- Li₄Co₃OF₈ (space group Cm), +2% biaxial strain in the (100) plane, other dimensions held: DFT (r2SCAN) mean distance to the closest neighbouring atom 2.021 Å, shortest F–neighbor distance in the first coordination shell 1.961 Å, largest F–ligand distance in the first coordination shell 2.244 Å